Relaxed structures from a DFT study of interstitial Li at the C core of the basal 90° Shockley partial in SiC (P63mc)

They can include metastable forms and reference structures, such as a clean host or a free molecule. Learned potentials proposed many of the starting structures, and made any amorphous part.

The defect in the dipole's cell (C448LiSi448, net moment 1 μB), relaxed in r2SCAN:
897
Lattice="19.5527 -20.1928 -1.5565 17.7566 20.1928 1.5522 0 0 12.3107" pbc="T T T"
Si 8.971 -2.397 -0.178
C 8.889 -5.504 -0.064
C 17.578 -17.966 -0.013
Si 19.369 -17.342 -0.006
C 19.457 -15.449 -0.009
Si 15.942 -14.797 -0.01
Si 21.245 -14.824 -0.01
C 15.973 -12.905 -0.011
C 21.287 -12.92 -0.012
Si 14.209 -12.276 -0.011
Si 19.515 -12.289 -0.011
Si 24.855 -12.308 -0.019
C 14.206 -10.402 -0.013
C 19.522 -10.396 -0.011
C 24.867 -10.397 -0.014
Si 12.431 -9.792 -0.014
Si 17.745 -9.767 -0.011
Si 23.085 -9.755 -0.012
Si 28.433 -9.758 -0.015
C 12.412 -7.917 -0.02
C 17.722 -7.873 -0.011
C 23.076 -7.844 -0.009
C 28.442 -7.83 -0.009
Si 8.883 -7.355 -0.036
Si 14.173 -7.285 -0.013
Si 19.491 -7.242 -0.01
Si 24.858 -7.197 -0.008
Si 30.234 -7.203 -0.016
C 14.131 -5.406 -0.01
C 19.438 -5.351 -0.008
C 24.83 -5.285 -0.003
C 30.26 -5.288 -0.021
Si 10.645 -4.89 -0.02
Si 5.404 -4.818 -0.019
Si 15.877 -4.75 -0.008
Si 21.203 -4.706 -0.009
Si 32.081 -4.688 -0.011
Si 26.619 -4.617 0.031
C 10.654 -3.056 -0.011
C 5.483 -2.932 -0.015
C 15.775 -2.857 -0.001
C 21.088 -2.811 -0.012
C 32.163 -2.784 -0.016
Si 13.992 -2.255 0.002
Si 3.781 -2.24 0.013
Si 19.269 -2.198 -0.006
Si 24.643 -2.115 0.012
Si 30.375 -2.107 -0.028
C 13.783 -0.364 0.023
C 19.058 -0.313 -0.004
C 36.009 -0.305 -0.005
C 26.564 -2.683 0.091
C 4.041 -0.348 0.076
Si 5.906 0.244 0.137
Si 11.99 0.233 0.07
Si 27.17 0.537 0.371
Si 9.404 0.208 1.211
C 8.068 -3.031 1.363
Si 25.079 0.535 1.404
C 8.967 2.097 1.415
C 20.23 -17.981 1.535
Si 22.035 -17.363 1.539
C 22.121 -15.466 1.531
C 16.808 -15.432 1.528
Si 18.586 -14.81 1.528
Si 23.921 -14.849 1.523
C 13.328 -12.883 1.528
C 18.627 -12.913 1.527
C 23.958 -12.937 1.522
Si 16.86 -12.283 1.527
Si 22.181 -12.295 1.526
C 11.55 -10.411 1.526
C 16.862 -10.398 1.527
C 22.192 -10.393 1.527
C 27.541 -10.407 1.523
Si 9.774 -9.809 1.523
Si 15.086 -9.778 1.527
Si 20.41 -9.762 1.528
Si 25.76 -9.753 1.525
C 9.765 -7.943 1.51
C 15.064 -7.894 1.525
C 20.392 -7.862 1.529
C 25.762 -7.831 1.53
Si 11.53 -7.327 1.525
Si 16.826 -7.258 1.528
Si 22.168 -7.226 1.529
Si 27.548 -7.186 1.535
C 6.255 -5.459 1.516
C 11.51 -5.464 1.528
C 16.774 -5.372 1.53
C 22.12 -5.33 1.531
C 27.557 -5.267 1.547
Si 8.027 -4.882 1.457
Si 13.244 -4.789 1.528
Si 18.529 -4.727 1.531
Si 23.893 -4.675 1.533
Si 29.384 -4.655 1.533
C 2.884 -2.874 1.543
C 13.169 -2.896 1.539
C 18.414 -2.833 1.533
C 23.777 -2.781 1.536
C 29.454 -2.759 1.534
Si 6.366 -2.362 1.528
Si 11.399 -2.312 1.525
Si 16.614 -2.218 1.54
Si 21.941 -2.175 1.532
Si 33.116 -2.173 1.528
C 21.693 -0.292 1.53
C 33.36 -0.282 1.502
Si 19.895 0.328 1.539
Si 35.16 0.337 1.525
Si 29.927 0.395 1.525
C 19.725 2.221 1.54
Si 5.175 2.8 1.546
Si 10.748 2.765 1.526
Si 16.157 2.823 1.545
Si 21.47 2.865 1.539
Si 31.859 2.893 1.544
C 5.25 4.699 1.538
C 10.689 4.665 1.532
C 16.07 4.713 1.542
C 21.397 4.75 1.544
C 31.922 4.78 1.544
Si 7.053 5.31 1.513
Si 12.471 5.322 1.539
Si 17.84 5.356 1.542
Si 28.428 5.457 1.548
C 7.082 7.232 1.527
C 12.447 7.23 1.54
C 17.8 7.251 1.543
C 23.119 7.283 1.547
C 28.427 7.322 1.543
Si 10.657 7.86 1.539
Si 16.015 7.872 1.543
Si 21.343 7.887 1.544
Si 26.652 7.915 1.548
C 10.659 9.776 1.542
C 16.007 9.765 1.544
C 21.329 9.765 1.542
C 26.645 9.776 1.538
Si 14.23 10.405 1.544
Si 19.558 10.395 1.543
Si 24.868 10.382 1.54
C 14.251 12.309 1.547
C 19.571 12.286 1.545
C 24.866 12.25 1.535
Si 16.039 12.93 1.547
Si 21.345 12.896 1.542
C 16.095 14.823 1.549
C 21.386 14.778 1.544
Si 17.889 15.449 1.55
Si 27.662 -2.092 1.608
C 11.155 -0.42 1.589
C 1.339 -0.319 1.553
C 16.392 -0.331 1.556
Si 3.141 0.304 1.574
Si 14.573 0.286 1.581
C 3.35 2.193 1.554
C 14.384 2.179 1.55
C 30.083 2.289 1.559
C 24.911 2.387 1.551
Si 26.663 2.991 1.602
C 26.666 4.847 1.574
Si 23.148 5.403 1.551
C 18.002 17.344 1.556
Si 16.254 17.994 1.553
C 28.156 -0.239 1.738
C 6.736 -0.525 1.759
C 8.269 -0.529 2.468
Si 8.806 -2.36 2.904
Si 8.883 -7.344 3.045
C 8.879 -5.483 3.018
Si 10.618 -4.834 3.048
Si 24.684 -2.119 3.044
C 24.41 -0.237 3.001
C 30.819 -0.249 3.015
Si 22.555 0.36 3.048
Si 7.936 2.727 2.973
C 7.956 4.645 3.028
C 17.574 -17.965 3.067
Si 19.365 -17.341 3.069
C 19.454 -15.448 3.068
Si 15.952 -14.783 3.068
Si 21.242 -14.823 3.068
C 15.979 -12.898 3.067
C 21.286 -12.92 3.065
Si 14.211 -12.279 3.068
Si 19.514 -12.289 3.067
Si 24.857 -12.31 3.059
C 14.208 -10.405 3.066
C 19.522 -10.396 3.067
C 24.868 -10.397 3.064
Si 12.434 -9.797 3.064
Si 17.744 -9.768 3.067
Si 23.085 -9.756 3.066
Si 28.433 -9.757 3.064
C 12.419 -7.927 3.058
C 17.721 -7.874 3.067
C 23.077 -7.844 3.068
C 28.442 -7.829 3.074
Si 14.175 -7.286 3.062
Si 19.49 -7.243 3.068
Si 24.859 -7.198 3.068
Si 30.234 -7.204 3.075
C 14.134 -5.407 3.063
C 19.436 -5.352 3.07
C 24.832 -5.288 3.069
C 30.262 -5.288 3.084
Si 5.405 -4.821 3.065
Si 15.877 -4.748 3.069
Si 21.201 -4.708 3.07
Si 32.087 -4.696 3.075
Si 26.622 -4.62 3.076
C 5.492 -2.943 3.073
C 10.574 -2.937 3.054
C 15.773 -2.854 3.076
C 21.081 -2.816 3.07
C 32.182 -2.802 3.079
C 26.572 -2.687 3.079
Si 3.78 -2.249 3.082
Si 13.985 -2.249 3.082
Si 19.266 -2.2 3.073
Si 30.412 -2.111 3.07
C 3.968 -0.353 3.112
C 13.702 -0.366 3.137
C 19.047 -0.315 3.071
C 35.998 -0.303 3.077
Si 5.755 0.242 3.148
Si 0.5 0.322 3.095
Si 17.249 0.311 3.083
Si 32.563 0.361 3.053
C 6.065 2.131 3.069
C 11.662 2.12 3.085
C 17.071 2.205 3.08
C 22.354 2.247 3.081
C 32.71 2.255 3.077
C 27.527 2.377 3.149
Si 13.454 2.786 3.088
Si 18.827 2.844 3.078
Si 24.071 2.929 3.101
Si 34.486 2.871 3.077
Si 29.278 2.998 3.093
C 13.378 4.683 3.08
C 18.742 4.731 3.08
C 24.031 4.801 3.101
C 29.301 4.851 3.083
Si 9.757 5.284 3.066
Si 15.159 5.338 3.081
Si 20.502 5.374 3.082
Si 25.784 5.444 3.107
Si 31.073 5.435 3.082
C 9.762 7.211 3.075
C 15.124 7.24 3.081
C 20.464 7.262 3.082
C 25.771 7.311 3.091
Si 7.98 7.866 3.07
Si 13.336 7.864 3.081
Si 18.685 7.879 3.081
Si 23.995 7.903 3.086
Si 29.312 7.917 3.082
C 13.333 9.769 3.083
C 18.672 9.765 3.082
C 23.984 9.77 3.08
Si 11.554 10.423 3.081
Si 16.899 10.4 3.083
Si 22.211 10.389 3.081
C 11.568 12.345 3.085
C 16.918 12.297 3.085
C 22.216 12.269 3.08
Si 18.698 12.917 3.084
Si 23.989 12.865 3.074
Si 13.366 12.953 3.084
C 18.751 14.806 3.087
C 13.411 14.852 3.086
Si 20.535 15.425 3.086
Si 15.221 15.467 3.088
C 15.327 17.365 3.089
Si 18.906 17.979 3.096
Si 11.828 0.22 3.181
Si 27.876 0.564 3.444
Si 8.325 0.216 4.279
C 8.052 -3.014 4.49
Si 29.97 0.54 4.473
C 8.793 2.08 4.505
C 20.228 -17.979 4.608
Si 22.035 -17.357 4.611
C 22.12 -15.463 4.605
C 16.806 -15.435 4.607
Si 18.587 -14.81 4.608
Si 23.918 -14.85 4.598
C 13.324 -12.89 4.607
C 18.626 -12.913 4.606
C 23.958 -12.937 4.598
Si 16.86 -12.282 4.607
Si 22.181 -12.295 4.603
C 11.551 -10.411 4.603
C 16.861 -10.398 4.607
C 22.193 -10.394 4.605
C 27.539 -10.406 4.6
Si 9.775 -9.81 4.598
Si 15.086 -9.776 4.605
Si 20.411 -9.762 4.606
Si 25.76 -9.751 4.603
C 9.766 -7.945 4.584
C 15.063 -7.891 4.603
C 20.394 -7.86 4.607
C 25.761 -7.828 4.608
Si 11.53 -7.325 4.588
Si 16.826 -7.258 4.606
Si 22.171 -7.223 4.607
Si 27.544 -7.177 4.613
C 6.255 -5.465 4.597
C 11.508 -5.459 4.58
C 16.773 -5.372 4.608
C 22.126 -5.325 4.608
C 27.534 -5.243 4.625
Si 8.017 -4.875 4.553
Si 13.251 -4.801 4.601
Si 18.528 -4.727 4.609
Si 23.904 -4.668 4.607
Si 29.339 -4.603 4.609
C 2.889 -2.867 4.622
C 13.186 -2.92 4.61
C 18.413 -2.834 4.612
C 23.81 -2.766 4.599
C 29.337 -2.63 4.606
Si 11.422 -2.369 4.62
Si 6.371 -2.301 4.607
Si 16.615 -2.218 4.615
Si 21.952 -2.173 4.602
Si 33.127 -2.174 4.61
C 1.357 -0.319 4.643
C 16.407 -0.332 4.622
C 21.694 -0.293 4.579
C 33.359 -0.283 4.608
Si 14.601 0.287 4.635
Si 19.894 0.327 4.6
Si 35.157 0.338 4.619
Si 25.119 0.387 4.6
C 3.365 2.188 4.636
C 14.4 2.181 4.62
C 19.72 2.22 4.616
C 24.958 2.285 4.632
C 30.141 2.39 4.622
Si 10.679 2.692 4.588
Si 5.195 2.785 4.631
Si 16.164 2.826 4.619
Si 21.463 2.865 4.617
Si 31.892 2.936 4.619
C 10.656 4.623 4.609
C 5.257 4.689 4.617
C 16.074 4.715 4.618
C 21.394 4.751 4.621
C 26.663 4.834 4.649
C 31.942 4.808 4.62
Si 7.062 5.298 4.588
Si 12.454 5.3 4.615
Si 17.843 5.358 4.619
Si 23.142 5.416 4.627
Si 28.428 5.447 4.632
C 7.084 7.224 4.605
C 12.439 7.218 4.617
C 17.801 7.252 4.62
C 23.115 7.29 4.624
C 28.427 7.316 4.623
Si 10.655 7.86 4.613
Si 16.016 7.872 4.619
Si 21.34 7.89 4.622
Si 26.653 7.913 4.626
C 10.659 9.776 4.619
C 16.008 9.766 4.621
C 21.327 9.766 4.62
C 26.645 9.774 4.616
Si 14.23 10.407 4.621
Si 19.557 10.396 4.621
Si 24.869 10.383 4.617
C 14.251 12.312 4.623
C 19.57 12.285 4.622
C 24.867 12.253 4.612
Si 16.04 12.931 4.624
Si 21.345 12.896 4.62
C 16.094 14.824 4.626
C 21.386 14.777 4.622
Si 17.889 15.451 4.627
C 18.001 17.348 4.634
Si 16.25 17.995 4.631
Si 27.381 -2.064 4.674
C 6.59 -0.405 4.688
Si 3.173 0.299 4.667
Si 26.669 2.973 4.676
C 11.032 -0.538 4.828
C 26.893 -0.232 4.799
C 9.489 -0.574 5.469
Si 8.972 -2.409 5.958
C 17.578 -17.966 6.142
Si 19.369 -17.342 6.148
C 19.457 -15.449 6.146
Si 15.942 -14.797 6.145
Si 21.245 -14.824 6.145
C 15.973 -12.905 6.145
C 21.288 -12.92 6.143
Si 14.209 -12.276 6.144
Si 19.515 -12.289 6.144
Si 24.855 -12.308 6.136
C 14.206 -10.402 6.143
C 19.523 -10.396 6.144
C 24.867 -10.396 6.141
Si 12.431 -9.792 6.141
Si 17.745 -9.767 6.144
Si 23.085 -9.755 6.143
Si 28.433 -9.758 6.14
C 12.412 -7.917 6.136
C 17.722 -7.873 6.144
C 23.076 -7.844 6.146
C 28.442 -7.83 6.147
Si 8.883 -7.355 6.12
Si 14.173 -7.285 6.142
Si 19.491 -7.242 6.146
Si 24.858 -7.197 6.147
Si 30.234 -7.204 6.139
C 8.889 -5.503 6.091
C 14.131 -5.407 6.145
C 19.438 -5.351 6.147
C 30.26 -5.288 6.135
Si 10.646 -4.892 6.134
Si 5.406 -4.813 6.134
Si 15.877 -4.75 6.147
Si 21.203 -4.706 6.146
Si 32.081 -4.688 6.144
C 10.656 -3.058 6.142
C 5.49 -2.925 6.138
C 21.088 -2.811 6.144
C 32.162 -2.784 6.14
Si 19.27 -2.199 6.148
Si 30.375 -2.107 6.127
C 24.233 -0.261 6.103
C 30.641 -0.216 6.08
Si 22.49 0.351 6.129
Si 32.497 0.371 6.126
C 11.695 2.126 6.129
Si 7.942 2.723 6.091
Si 13.473 2.801 6.146
C 7.96 4.644 6.129
Si 9.758 5.294 6.138
Si 7.979 7.868 6.146
C 24.83 -5.285 6.152
Si 26.619 -4.617 6.187
C 15.777 -2.858 6.154
C 26.564 -2.683 6.247
Si 13.994 -2.257 6.155
Si 3.786 -2.238 6.167
Si 24.643 -2.115 6.167
C 13.787 -0.366 6.179
C 4.051 -0.346 6.228
C 19.058 -0.313 6.151
C 36.009 -0.305 6.15
Si 11.998 0.232 6.217
Si 0.495 0.324 6.168
Si 17.247 0.31 6.162
C 6.097 2.141 6.187
C 17.067 2.203 6.161
C 22.345 2.246 6.151
C 32.698 2.256 6.156
C 27.515 2.354 6.227
Si 18.826 2.841 6.158
Si 24.066 2.934 6.154
Si 29.269 2.947 6.176
Si 34.481 2.866 6.159
C 13.385 4.691 6.154
C 18.741 4.729 6.159
C 24.028 4.803 6.159
C 29.294 4.82 6.169
Si 15.164 5.341 6.155
Si 20.502 5.373 6.16
Si 25.784 5.442 6.181
Si 31.065 5.424 6.16
C 9.762 7.216 6.151
C 15.126 7.241 6.157
C 20.464 7.262 6.161
C 25.77 7.31 6.167
Si 13.337 7.864 6.154
Si 18.685 7.878 6.16
Si 23.995 7.902 6.163
Si 29.313 7.918 6.16
C 13.335 9.767 6.158
C 18.672 9.765 6.16
C 23.984 9.769 6.157
Si 11.556 10.417 6.158
Si 16.899 10.4 6.16
Si 22.211 10.389 6.159
C 11.574 12.333 6.163
C 16.918 12.297 6.162
C 22.216 12.268 6.158
Si 13.368 12.95 6.164
Si 18.699 12.918 6.162
Si 23.99 12.862 6.153
C 13.417 14.848 6.168
C 18.752 14.808 6.165
Si 20.537 15.429 6.164
Si 15.223 15.466 6.167
C 15.333 17.363 6.17
Si 18.91 17.98 6.176
Si 5.925 0.248 6.276
Si 27.17 0.537 6.526
Si 9.378 0.152 7.255
C 8.073 -3.023 7.517
Si 8.028 -4.878 7.612
Si 25.079 0.535 7.559
C 8.979 2.083 7.564
Si 10.77 2.793 7.629
C 20.229 -17.981 7.689
Si 22.034 -17.363 7.694
C 22.121 -15.466 7.686
C 16.808 -15.432 7.683
Si 18.586 -14.81 7.684
Si 23.92 -14.848 7.678
C 13.328 -12.883 7.684
C 18.627 -12.913 7.683
C 23.958 -12.937 7.677
Si 16.86 -12.283 7.682
Si 22.181 -12.294 7.681
C 11.55 -10.41 7.681
C 16.862 -10.398 7.682
C 22.192 -10.393 7.683
C 27.541 -10.407 7.678
Si 9.774 -9.809 7.679
Si 15.087 -9.778 7.682
Si 20.41 -9.762 7.683
Si 25.76 -9.753 7.681
C 9.765 -7.943 7.666
C 15.064 -7.894 7.68
C 20.392 -7.862 7.684
C 25.762 -7.831 7.685
Si 11.531 -7.328 7.68
Si 16.826 -7.259 7.683
Si 22.168 -7.225 7.685
Si 27.549 -7.186 7.69
C 6.257 -5.456 7.67
C 11.51 -5.465 7.683
C 16.774 -5.373 7.685
C 22.12 -5.33 7.686
C 27.557 -5.267 7.702
Si 13.244 -4.791 7.683
Si 18.53 -4.728 7.686
Si 23.893 -4.675 7.689
Si 29.384 -4.655 7.688
C 2.885 -2.873 7.697
C 13.17 -2.897 7.694
C 18.416 -2.834 7.688
C 23.777 -2.781 7.691
C 29.454 -2.759 7.689
Si 6.37 -2.356 7.682
Si 11.398 -2.317 7.678
Si 16.616 -2.219 7.694
Si 21.941 -2.175 7.688
Si 33.116 -2.173 7.683
C 11.15 -0.413 7.742
C 1.34 -0.319 7.706
C 16.398 -0.332 7.71
C 21.693 -0.293 7.685
C 33.36 -0.282 7.657
Si 3.143 0.305 7.723
Si 14.587 0.286 7.726
Si 19.896 0.328 7.694
Si 35.16 0.337 7.68
Si 29.926 0.395 7.68
C 3.348 2.194 7.707
C 14.379 2.178 7.704
C 19.724 2.221 7.696
C 30.083 2.289 7.714
C 24.911 2.387 7.707
Si 5.169 2.802 7.695
Si 16.156 2.824 7.699
Si 21.47 2.865 7.695
Si 31.859 2.893 7.7
C 5.249 4.7 7.693
C 10.691 4.674 7.681
C 16.068 4.713 7.697
C 21.397 4.75 7.7
C 26.666 4.847 7.729
C 31.923 4.78 7.699
Si 7.052 5.314 7.663
Si 12.476 5.327 7.691
Si 17.84 5.356 7.697
Si 23.148 5.403 7.706
Si 28.428 5.457 7.704
C 7.082 7.232 7.682
C 12.448 7.231 7.696
C 17.799 7.251 7.698
C 23.119 7.283 7.702
C 28.427 7.322 7.698
Si 10.657 7.859 7.692
Si 16.015 7.872 7.697
Si 21.343 7.887 7.7
Si 26.652 7.915 7.703
C 10.659 9.775 7.697
C 16.007 9.765 7.699
C 21.329 9.765 7.698
C 26.645 9.776 7.694
Si 14.23 10.405 7.699
Si 19.558 10.396 7.699
Si 24.868 10.382 7.695
C 24.866 12.25 7.69
C 14.251 12.309 7.702
C 19.572 12.286 7.7
Si 16.04 12.93 7.702
Si 21.346 12.898 7.697
C 16.095 14.823 7.705
C 21.389 14.78 7.699
Si 17.889 15.449 7.705
C 18.002 17.344 7.711
Si 16.254 17.994 7.708
Si 27.662 -2.092 7.763
Si 26.663 2.991 7.758
C 6.746 -0.515 7.919
C 28.156 -0.239 7.893
C 8.289 -0.516 8.633
Si 8.809 -2.359 9.063
Si 7.888 2.75 9.135
C 17.574 -17.965 9.222
Si 19.366 -17.341 9.225
C 19.454 -15.448 9.224
Si 15.952 -14.783 9.223
Si 21.242 -14.823 9.223
C 15.979 -12.898 9.223
C 21.286 -12.92 9.22
Si 14.211 -12.279 9.224
Si 19.514 -12.289 9.222
Si 24.856 -12.309 9.214
C 14.208 -10.405 9.222
C 19.522 -10.396 9.222
C 24.868 -10.397 9.22
Si 12.434 -9.796 9.219
Si 17.744 -9.768 9.222
Si 23.085 -9.755 9.221
Si 28.433 -9.757 9.22
C 12.419 -7.927 9.214
C 17.721 -7.875 9.223
C 23.077 -7.844 9.223
C 28.442 -7.829 9.229
Si 8.883 -7.342 9.2
Si 14.175 -7.286 9.218
Si 19.49 -7.243 9.223
Si 24.859 -7.198 9.224
Si 30.234 -7.204 9.231
C 8.878 -5.479 9.175
C 14.135 -5.407 9.218
C 19.436 -5.353 9.225
C 24.832 -5.288 9.224
C 30.262 -5.288 9.24
Si 5.405 -4.822 9.218
Si 10.619 -4.835 9.204
Si 15.879 -4.751 9.225
Si 21.201 -4.708 9.225
Si 32.087 -4.696 9.23
Si 26.622 -4.62 9.231
C 5.491 -2.944 9.225
C 10.575 -2.936 9.209
C 15.778 -2.857 9.231
C 21.082 -2.816 9.225
C 32.182 -2.802 9.235
C 26.572 -2.687 9.234
Si 13.992 -2.263 9.238
Si 3.778 -2.25 9.235
Si 19.267 -2.2 9.228
Si 24.684 -2.119 9.2
Si 30.412 -2.111 9.226
C 19.047 -0.315 9.227
C 35.998 -0.303 9.231
C 24.41 -0.237 9.156
C 30.819 -0.249 9.171
Si 0.5 0.322 9.249
Si 17.251 0.311 9.239
Si 22.555 0.36 9.204
Si 32.563 0.361 9.208
Li 9.811 1.19 9.212
C 6.05 2.133 9.227
C 11.651 2.114 9.245
C 17.069 2.205 9.236
C 22.354 2.247 9.236
C 32.71 2.255 9.233
Si 13.457 2.787 9.244
Si 18.826 2.844 9.233
Si 34.487 2.871 9.233
Si 29.278 2.998 9.249
C 7.954 4.651 9.184
C 13.375 4.682 9.235
C 18.742 4.73 9.235
C 29.301 4.851 9.238
Si 9.758 5.285 9.22
Si 15.16 5.338 9.236
Si 20.502 5.374 9.237
Si 31.073 5.435 9.238
C 9.762 7.209 9.23
C 15.124 7.239 9.237
C 20.464 7.262 9.238
C 25.771 7.311 9.246
Si 7.979 7.867 9.225
Si 13.337 7.867 9.236
Si 18.685 7.879 9.237
Si 23.995 7.903 9.241
Si 29.312 7.917 9.238
C 13.333 9.77 9.238
C 18.672 9.765 9.237
C 23.984 9.77 9.235
Si 11.553 10.422 9.237
Si 16.899 10.4 9.238
Si 22.212 10.39 9.236
C 11.568 12.345 9.24
C 16.918 12.297 9.24
C 22.217 12.27 9.236
Si 18.699 12.918 9.24
Si 23.99 12.867 9.228
Si 13.366 12.953 9.24
C 18.752 14.806 9.242
C 13.411 14.851 9.241
Si 20.536 15.426 9.24
Si 15.221 15.467 9.243
C 15.327 17.365 9.245
C 3.963 -0.352 9.265
C 13.732 -0.376 9.289
Si 5.744 0.243 9.296
Si 11.908 0.183 9.33
C 27.527 2.377 9.304
Si 24.071 2.929 9.256
C 24.031 4.801 9.256
Si 25.784 5.444 9.263
Si 18.907 17.979 9.25
Si 27.876 0.564 9.599
Si 8.254 0.174 10.53
Si 29.97 0.54 10.628
C 9.766 -7.945 10.739
Si 11.529 -7.325 10.744
C 11.508 -5.458 10.736
Si 8.019 -4.87 10.711
C 8.053 -3.004 10.652
C 21.694 -0.293 10.735
C 8.775 2.078 10.663
Si 7.059 5.303 10.748
C 20.228 -17.979 10.764
Si 22.034 -17.357 10.769
C 22.12 -15.463 10.761
C 16.806 -15.435 10.762
Si 18.587 -14.81 10.763
Si 23.917 -14.85 10.755
C 13.324 -12.89 10.763
C 18.626 -12.913 10.762
C 23.958 -12.937 10.753
Si 16.86 -12.282 10.762
Si 22.181 -12.295 10.758
C 11.551 -10.41 10.758
C 16.861 -10.398 10.762
C 22.193 -10.394 10.76
C 27.539 -10.406 10.755
Si 9.774 -9.81 10.754
Si 15.086 -9.776 10.76
Si 20.411 -9.762 10.761
Si 25.76 -9.751 10.759
C 15.063 -7.891 10.759
C 20.394 -7.86 10.762
C 25.761 -7.828 10.763
Si 16.826 -7.258 10.761
Si 22.171 -7.223 10.762
Si 27.544 -7.177 10.768
C 6.256 -5.462 10.752
C 16.773 -5.372 10.764
C 22.126 -5.325 10.763
C 27.534 -5.243 10.781
Si 13.25 -4.801 10.758
Si 18.529 -4.728 10.765
Si 23.904 -4.668 10.762
Si 29.339 -4.603 10.765
C 2.888 -2.868 10.777
C 13.183 -2.917 10.766
C 18.414 -2.834 10.768
C 23.81 -2.766 10.754
C 29.337 -2.63 10.761
Si 11.415 -2.368 10.779
Si 6.36 -2.317 10.766
Si 16.617 -2.219 10.772
Si 21.952 -2.173 10.758
Si 33.127 -2.174 10.765
Si 27.381 -2.064 10.829
C 1.355 -0.319 10.798
C 16.41 -0.332 10.778
C 33.36 -0.283 10.763
Si 3.169 0.299 10.823
Si 14.61 0.288 10.801
Si 19.894 0.327 10.756
Si 35.158 0.338 10.774
Si 25.119 0.387 10.755
C 3.361 2.188 10.792
C 14.395 2.18 10.777
C 19.719 2.22 10.771
C 24.958 2.285 10.788
C 30.141 2.39 10.777
Si 10.719 2.74 10.801
Si 5.186 2.786 10.794
Si 16.164 2.827 10.775
Si 21.463 2.865 10.772
Si 31.893 2.936 10.774
Si 26.669 2.973 10.831
C 10.66 4.639 10.771
C 5.256 4.689 10.773
C 16.073 4.715 10.774
C 21.394 4.751 10.776
C 26.663 4.834 10.805
C 31.942 4.808 10.775
Si 12.462 5.309 10.775
Si 17.843 5.358 10.774
Si 23.142 5.416 10.782
Si 28.428 5.447 10.787
C 7.084 7.226 10.761
C 12.44 7.221 10.773
C 17.801 7.252 10.775
C 23.115 7.29 10.779
C 28.427 7.316 10.779
Si 10.655 7.859 10.77
Si 16.016 7.872 10.775
Si 21.34 7.89 10.777
Si 26.653 7.913 10.782
C 10.658 9.775 10.774
C 16.007 9.766 10.776
C 21.328 9.767 10.775
C 26.644 9.774 10.771
Si 14.23 10.407 10.776
Si 19.557 10.396 10.776
Si 24.869 10.384 10.772
C 14.251 12.312 10.778
C 19.57 12.285 10.778
C 24.867 12.255 10.767
Si 16.04 12.931 10.779
Si 21.345 12.896 10.775
C 16.094 14.824 10.781
C 21.387 14.777 10.777
Si 17.889 15.451 10.782
C 18.002 17.348 10.788
Si 16.25 17.995 10.786
C 6.544 -0.42 10.85
C 11.022 -0.528 10.982
C 26.893 -0.232 10.954
C 9.47 -0.56 11.686
C 30.641 -0.216 12.235
C 24.233 -0.261 12.259
Si 0.494 0.323 12.324
Si 17.246 0.31 12.321
Si 22.49 0.351 12.284
Si 32.497 0.371 12.281
C 6.093 2.138 12.341
C 11.695 2.13 12.31
C 17.067 2.203 12.316
C 22.345 2.246 12.306
C 32.698 2.256 12.311
Si 7.939 2.725 12.261
Si 13.475 2.802 12.313
Si 18.826 2.841 12.313
Si 24.066 2.934 12.31
Si 29.269 2.947 12.331
Si 34.481 2.866 12.315
C 7.959 4.646 12.282
C 13.386 4.692 12.312
C 18.741 4.729 12.314
C 24.028 4.803 12.314
C 29.294 4.82 12.324
Si 9.757 5.296 12.308
Si 15.164 5.342 12.313
Si 20.502 5.373 12.315
Si 25.784 5.442 12.336
Si 31.065 5.424 12.316
C 9.762 7.216 12.308
C 15.127 7.242 12.313
C 20.464 7.262 12.316
C 25.77 7.31 12.323
Si 7.979 7.869 12.303
Si 13.338 7.864 12.312
Si 18.684 7.878 12.315
Si 23.995 7.902 12.318
Si 29.313 7.919 12.315
C 13.335 9.767 12.314
C 18.672 9.765 12.315
C 23.984 9.77 12.312
Si 11.556 10.417 12.314
Si 16.899 10.4 12.316
Si 22.211 10.389 12.314
C 11.574 12.333 12.318
C 16.918 12.297 12.317
C 22.217 12.269 12.313
Si 13.369 12.95 12.319
Si 18.698 12.918 12.317
Si 23.99 12.864 12.308
C 13.417 14.848 12.323
C 18.752 14.807 12.32
Si 20.536 15.428 12.319
Si 15.224 15.466 12.322
C 15.333 17.363 12.325
Si 18.909 17.98 12.331
C 27.515 2.354 12.383
